First-principles data

## NiSi (space group Pnma), Hf on Si's site
r²SCAN + defect scattering theory results
remark: not checked against measurements
Δρ0,avg/c in the dilute limit: 18.5 μΩ cm per at.%
Δρ0,a/c in the dilute limit: 15.4 μΩ cm per at.%
Δρ0,b/c in the dilute limit: 22.8 μΩ cm per at.%
dilute-limit defect resistivity per at.% for current along c: 17.4 μΩ cm per at.%

## electron-impact fragmentation of InH(OH) gas into the cation In(OH)⁺ and the atomic anion H⁻
CCSD(T)//ωB97X-D3(BJ) results
remark: not checked against measurements
thermodynamic threshold energy at 0 K: 9.26 eV

## methylated amorphous SiO2 (a model of SiOCH), with 2.8 Si-CH3 and 1.4 OH per nm², reaction [C8H18O3P]* + Ru(tmm)(CO)3 → [C8H18O3P]Ru(tmm)(CO)2* + CO (Ru(tmm)(CO)3 = tricarbonyl(trimethylenemethane)ruthenium) at a full inhibitor layer of octylphosphonic acid (bound by OctPO3H2 + OH* → PC8H18O3* + H2O; 0.7 per nm²), 1.45 nm² cell, gas at 10 Pa
transition-state theory on r²SCAN+rVV10 results
remark: not checked against measurements; one patch of a glass that a learned potential made; the separated products may be too high; the slab may have a lower form; with estimated vibrations
Ea for desorption of the gaseous product (Arrhenius, 250 °C): 0.18 eV
log10(ν_des / s⁻¹) of the gaseous product at 250 °C: 14.0
common logarithm of k_des in s⁻¹ for the volatile product at 250 °C: 12.3

## gaseous WCl2(OH)⁺, triplet, cation of: dichloro(hydroxo)tungsten
ωB97X-D3(BJ) results
remark: a ground state's spin is unsure
Hirshfeld charge of the tungsten atom: 0.83 e
Hirshfeld partial charge on each chlorine atom: 0.04 e
q_Hirshfeld(OH): 0.09 e
Hirshfeld atomic spin population of tungsten: 1.79
Hirshfeld Nα − Nβ for each Cl atom: 0.10
Hirshfeld spin population of the OH ligand: -0.01

## gas-phase dissociative ionization e⁻ + TaCl4(StBu) → TaCl3(StBu)⁺ + Cl + 2 e⁻
ωB97M-V//ωB97X-D3(BJ) results
remark: not checked against measurements
thermodynamic threshold energy at 0 K: 10.17 eV

## amorphous In-Ga-Zn oxide (In:Ga:Zn = 1:1:4), In atom (bonded to 5 O at 2.09 to 2.19 Å), defect-free, quenched sample 4
r²SCAN with semicore states results
remark: such values missed their lab check, which had only other elements; a learned potential made the glass
QCC C_Q for In-115: 340 MHz

## amorphous InGaZnO4 (cooled at 270 K/ps), O atom (bonded to 2 Ga and 1 Zn; 2.93 Å from the defect) at an O vacancy (charge +2; the missing O was bonded to 1 In, 1 Ga and 2 Zn; nearest metals Ga at 2.2 Å, In at 2.4 Å, Zn at 2.7 Å, Zn at 2.9 Å and Ga at 3.3 Å)
HSE06 on r²SCAN geometries results
remark: such values missed their lab check; a learned potential made the glass
¹⁷O quadrupole coupling constant (C_Q): 5.65 MHz

## AlCl₃/hydroxylated wz-ZnO(0001) with a bridging OH coverage of 5.6 nm⁻², adsorbed without dissociation, 0.92/nm²
ωB97M-V//r²SCAN+rVV10 results
remark: not checked against measurements; partly dissociated, with a bond stretched by over 18%; the slab has an unscreened polarization field; counts from the monomer, though the vapour can be largely dimers; at best metastable, as a reacted form is lower in r2SCAN+rVV10; a bond of the surface opens
adsorption energy E_ads (negative = exothermic): -3.96 eV

## β-Si3N4(0001) with 6.0 OH and 6.0 NH per nm², carrying the product of Ru(dmbd)(CO)3 → Ru(dmbd)(CO)2* + CO, reaction Ru(dmbd)(CO)2* + H2 → Ru(dmbd)(CO)(H2)* + CO, surface cell area 1.50 nm², p = 10 Pa
transition-state theory on rev-vdW-DF2//r²SCAN+rVV10 results
remark: not checked against measurements; the adsorbed and transition states count from slightly different forms of the surface; the reference surface relaxed to a lower form; the slab has a lower form
log10 of the forward rate constant from the adsorbed state (s⁻¹) at 250 °C: -5.0

## gaseous Si(CH2SiMe3)(OMe)3, name: trimethoxy(trimethylsilylmethyl)silane
B2GP-PLYP-D3(BJ)//ωB97X-D3(BJ) results
remark: not checked against measurements
vertical IE: 9.74 eV
adiabatic ionization energy (cation is a weakly bound complex of fragments): 8.20 eV

## Ta(HBr)(NH)Br adsorbed on the N-terminated (10-11) surface of ε-TaN
rev-vdW-DF2 results
Ta–N bond length in the adsorbate: 2.00 Å
N–H bond length in the adsorbate: 1.03 Å

## clean Ru(0001), RuO4 adsorbed on a full inhibitor layer of methanesulfonic acid (bound by MeSO3H → CH3SO3* + ½ H2; 5.7 per nm²), less one molecule per cell,, 1.57 nm² of surface per supercell
r²SCAN+rVV10 results
minimum interatomic distance between O of the adsorbed molecule and Ru of the substrate surface: 1.92 Å
precursor Ru height relative to the top of the undisturbed layer (highest heavy atom): -0.5 Å
adsorbate net charge from Bader analysis: -1.07 e

## tetragonal P42/nmc ZrO₂ with Sr substituting 3.12% of the cation sites and charge-compensating vacancies on 1.56% of the O sites, epitaxially strained to the (001) plane of the polar phase at -1% biaxial strain, in its own lowest-energy orientation, single Zr₃₁SrO₆₃ SQS
r²SCAN+rVV10 results
mean BEC of Sr: 2.64 e
mean BEC of Zr: 5.42 e
mean BEC of O: -2.71 e

## dissociative electron capture by gaseous Rh(CO)(NH₃) to form the Rh(NH₃)⁻ anion and neutral CO
ωB97M-V//ωB97X-D3(BJ) results
remark: not checked against measurements
thermodynamic threshold energy at 0 K: 2.37 eV

## second transition state in the aqueous cleavage of the Si-O bond of Si(OH)2-O in the ring Si(OH)2O(SiH2O)3 (a cluster model of SiO2) by OH⁻, 3 further explicit waters, etchant at 1 mol/L, associative path; at this point: Si-O breaks
B3LYP-D4/C-PCM results
length of the Si–O bond to the leaving group: 2.293 Å
magnitude of the imaginary wavenumber: 197 cm-1

## Li2RhIn (space group F-43m), r2SCAN structure
PBEsol results
⟨vF⟩: 7.95 ×10⁵ m/s

## α-Al₂O₃ (space group No. 167), aluminum vacancy (V_Al), charge -1, spin 1, about C1 symmetry, nucleus: Al with 6 O at 1.82 to 1.97 Å, 1.93 Å from the atom with the most spin
HSE06 results
²⁷Al quadrupolar coupling constant: 3.09 MHz
EFG asymmetry parameter η: 0.53
Voronoi atomic spin population ρ: -0.006 electrons
local s-channel spin population (PAW-sphere projection): -0.003 electrons
atomic p spin population ρp (PAW sphere): -0.004 electrons
atomic d spin population ρd (PAW sphere): -0.001 electrons

## gas-phase dissociation ZnEtI⁻ → ZnI + C2H5⁻
ωB97M-V//ωB97X-D3(BJ) results
remark: not checked against measurements
energy of dissociation at 0 K: 3.49 eV

## amorphous oxide with a metal composition of In:Ga:Zn = 3:1:2, Ga atom (bonded to 4 O; 3.75 Å from the defect) at interstitial H (charge -1; as H on metal; nearest metals In at 1.7 Å, In at 3.1 Å, In at 3.3 Å, Ga at 3.6 Å and Zn at 3.7 Å)
r2SCAN results
remark: not checked against measurements; a learned potential made the glass; usually not the lowest form at this charge; without the cell's charged background, about 0.2 eV higher per unit of positive charge; with the core hole its sign may differ
Ga 1s binding energy shift in the initial-state approximation, relative to the Ga mean in the pristine film: 0.04 eV
initial-state contribution to the Ga 1s binding energy shift, referenced to the same atom with no defect present: -0.14 eV

## step in which adsorbed CH₃C(O)NCH₂ and adsorbed O react to give adsorbed CH₃C(O)NCH and adsorbed OH on Ir(111)
RPBE//rev-vdW-DF2 results
Ea relative to separately adsorbed reactants: 1.37 eV

## hexagonal HfPRu (space group No. 189)
PBEsol results
remark: not checked against measurements; the phonons aren't converged; the lattice has imaginary phonons at 295 K in one or more functionals
electron-phonon interaction constant lambda: 1.48
electron–phonon transport coupling parameter λtr for current along a: 1.63
transport EPC constant λtr (c axis): 1.43
ωln (log-averaged phonon frequency): 12.7 meV

## wurtzite Al0.75Sc0.25N with P on 4.17% of the anion sites, stress-free, one quasi-random Al36Sc12P2N46 cell
LDA results
remark: not checked against measurements
lattice parameter a: 3.232 Å
c-axis lattice parameter: 4.980 Å

## polar orthorhombic (Pca21) Hf₀.₅Zr₀.₅O₂ with Ti on 12.5% of the cation sites, unstressed, one Hf₁₄Zr₁₄Ti₄O₆₄ special quasi-random structure, single-domain, long axis labelled 1, positive 3 along the polarization relative to the fluorite parent phase
PBEsol results
remark: not checked against measurements
C11: 294 GPa
C22: 366 GPa
C33: 355 GPa
C23: 110 GPa
C13: 71 GPa
C12: 107 GPa

## two H at a single O vacancy site in amorphous In Ga oxide with In and Ga in the atomic ratio 1:1, site average
r2SCAN results
remark: a learned potential made the glass; not checked against measurements
lowest single-step Ea (2 M–H → M–H + O–H, q = 0): 1.33 eV
lowest Em for one H jump from metal to metal, charge 0: 1.20 eV

## amorphous Ta2O5 with 4.7 OH per nm², reaction [C4H12NSi]* + Ru(tmm)(CO)3 → [C4H12NSi]Ru(tmm)(CO)2* + CO (Ru(tmm)(CO)3 = tricarbonyl(trimethylenemethane)ruthenium) at a full inhibitor layer of bis(dimethylamino)dimethylsilane (bound by SiMe2(NMe2)2 + H* → SiC4H12N* + C2H7N; 3.1 per nm²), 1.27 nm² cell
r²SCAN+rVV10 results
remark: not checked against measurements; an unconfirmed saddle; one patch of a glass that a learned potential made; the slab has a lower form
transition-state level, with the zero of energy at the separated reactants: 1.39 eV
activation barrier relative to the adsorbed state: 1.83 eV

## a free-standing (111) film of 5 cation layers cut from polar orthorhombic (Pca21) HfO2, polar axis c, with 6 H2O taken up on each face per 45 Å² cell
one-shot HSE06 on r²SCAN+rVV10 orbitals and geometries results
remark: the same calculation in r2SCAN+rVV10 missed its lab check; includes the effect of the field from its faces' net charge
binding energy per adsorbed H₂O relative to the pristine film (negative for favorable binding): -0.830 eV

## a single Rh adatom at an A step (with a square microfacet), with Zn in every second site of its edge, of Rh(111)
r²SCAN+rVV10 results
remark: the slab's magnetism may be an artefact; the added element's arrangement is assumed
E(step foot) − E(terrace): -1.185 eV

## gas-phase formation of BCl₂OCH(CH₃)₂ and HCl from BCl₃ and CH₃CH(CH₃)OH by protonolysis
transition-state theory with Eckart tunneling on CCSD(T)//ωB97X-D3(BJ) results
remark: the same calculation in ωB97M-V missed its lab check on rates
decadic logarithm of the reaction rate constant in cm³ per molecule per second at 100 °C in the high-pressure limit: -17.7
decadic logarithm of the reaction rate constant in cm³ per molecule per second at 200 °C in the high-pressure limit: -17.1
decadic logarithm of the reaction rate constant in cm³ per molecule per second at 300 °C in the high-pressure limit: -16.7
decadic logarithm of the reaction rate constant in cm³ per molecule per second at 400 °C in the high-pressure limit: -16.4

## Cl interstitial in an Mo(110)-electroded amorphous Al₂O₃ stack, 2.6 angstrom from the electrode's outer atomic plane at interface no. 1, 8.9×10¹³ per square centimetre
r2SCAN results
remark: one site in one model; only its sign was checked against measurements
Δφbn (positive if EWF rises): 0.20 eV

## amorphous Ga2O3, Ga atom (with a share of the trapped electrons; neighbours O at 1.84, 1.89 and 1.93 Å; nearest metal Ga at 2.49 Å; 1.61 Å from the defect) at an O vacancy (charge 0; the missing O was bonded to 3 Ga; nearest metals Ga at 1.6 Å, Ga at 1.6 Å, Ga at 3.0 Å, Ga at 3.1 Å and Ga at 3.8 Å)
HSE06 on r²SCAN geometries results
remark: such values missed their lab check; a learned potential made the glass
⁷¹Ga quadrupolar coupling constant C_Q: 18.6 MHz
EFG asymmetry parameter η: 0.75

## cubic Al₂Au (space group No. 225), carbon hopping between interstitial positions, highest saddle point along the three-dimensional migration path, C adjacent to 2 Al and 1 Au
r2SCAN results
Bader charge on C: -1.71 e
QTAIM atomic basin volume of C: 16.6 Å^3

## CoSi₂, A step (close-packed, with a square microfacet) on the (111) surface, fluorite structure, unreconstructed, terrace ending in a whole Si-Co-Si layer, one layer high, from the vicinal (223) surface with terraces 15.2 Å wide, third lowest-energy edge termination in PBEsol at midway chemical potentials, whose least coordinated atom is Co with 4 neighbours, with 1 fewer Si atom per period than the crystal and its terraces would have, mean over the Si atoms with 9 neighbours within 2.76 Å
PBEsol results
outward relaxation perpendicular to the vicinal surface relative to the bulk-terminated position: -0.09 Å
mean bond-length relaxation (d − d_bulk)/d_bulk: -1.4 %